HSEsol run on monoclinic TaNbV₂O₁₀ (space group #6) (remark: doubtful: it includes the strain energy of another functional's geometry) finished: excess enthalpy over a mechanical mixture of P2/m TaVO₅ and P2/m NbVO₅ = 0.206 meV atom⁻¹